Computed values

Zn₃GaFeO₆ in R3m, No. 160, at the lattice parameters of Zn₃InFeO₆ by LDA => magnetic moment 0.24 μB per atom
Nb₅Au₃ in P4/mmm, No. 123 by PBEsol => density of electronic states g(E) within roughly 0.2 eV on either side of the Fermi level 0.730 states/eV per atom, elastic stiffness constant C11 281.5 GPa, elastic stiffness constant C12 131.0 GPa, elastic stiffness constant C13 166.0 GPa, elastic stiffness constant C33 295.4 GPa, elastic stiffness constant C44 86.97 GPa
MoCr₄Al in F4̄3m, No. 216, -0.75% uniaxial deformation along [110] by LDA => density of electronic states g(E) within roughly 0.2 eV on either side of the Fermi level 0.649 states/eV per atom
C₂₀H₁₃Br₂P in P1̄, No. 2 by optB86b-vdW (remark: doubtful) => mh* (harmonic average over directions) 6.108 m₀
Ti5In4Ga in P4/mmm by optB86b-vdW => density of electronic states g(E) within roughly 0.2 eV on either side of the Fermi level 0.847 states/eV per atom
Pd5Al2 in C2/c by WC => density of electronic states g(E) within roughly 0.4 eV on either side of the Fermi level 0.393 states/eV per atom
Si₂C₃ in R3m, No. 160, under an applied pressure of 2 GPa by MACE-MPA-0 (machine-learned potential) => atomic volume 9.4 Å^3/atom
Cu₃Al in P6₃/mmc, No. 194, under biaxial strain of -1.5% in the (101̄0) plane by PET-MAD-S 1.6 (machine-learned potential) => total energy per atom referenced to zero strain 4.333 meV per atom, average in-plane stress (tensile positive) -3.855 GPa
C₃H₆CrN₂O₆ in P2₁/m, No. 11, under biaxial strain of -0.75% in the (001) plane by HSE06 => calculated Eg (direct) 2.872 eV, mh* (harmonic average over directions) 4.868 m₀
Ti₅Pt₄NiGe₅ in R3m, No. 160, under an applied pressure of 1.5 GPa by PBEsol => mh* (harmonic average over directions) 0.805 m₀
Cs₃AuGe₄ in Pmmn, No. 59, +2.4% (001) biaxial strain, out-of-plane dimension fixed by HSE06@PBE => calculated Eg (direct) 1.423 eV
CaCdPH in P6₃mc, No. 186 by HSE06 => calculated band gap Eg 1.83 eV
K5H4Br in R-3m by LDA (remark: doubtful) => mh* (harmonic average over directions) 1.224 m₀
LaCdAg₃Si₂ in Amm2, No. 38 by N12 (remark: doubtful: the k-mesh, or the interpolation on it, may be too coarse) => density of electronic states g(E) within roughly 0.2 eV on either side of the Fermi level 0.337 states/eV per atom
AgCNSe in Pnnm, No. 58 by MACE-MPA-0 (machine-learned potential) => ΔHf 0.23 eV atom⁻¹
NbMoCo in Cm, No. 8 by PBEsol => density of electronic states g(E) within roughly 0.4 eV on either side of the Fermi level 1.038 states/eV per atom